First-principles data

Compound; System; Method; Remark; Shift of the vacuum level by the adsorbate (relative to the adsorbate-free surface) [eV]
(101)-oriented α-cristobalite SiO2 with a single-silanol surface concentration of 4.9 × 10¹⁴ cm⁻²; adsorbed product of the step O-GaEt2* → O-Ga(CH2CH2)* + C2H6 (earlier: GaEt3 binds at O-H and loses Et as C2H6), adsorbate coverage of 0.61 per nm²; r2SCAN on r2SCAN+rVV10 geometries; the product may have lower forms; 0.02